First-principles data

As₃In₅SnTe (P1)
functional: r2SCAN+rVV10
bulk modulus: 50 GPa

InSbTe₂ (R3m)
functional: r2SCAN+rVV10
bulk modulus: 25 GPa

Al₄CaSr (F4̄3m)
functional: r2SCAN
bulk modulus: 56 GPa

CeO₇Pa₂ (R3̄m)
functional: r2SCAN+rVV10
bulk modulus: 207 GPa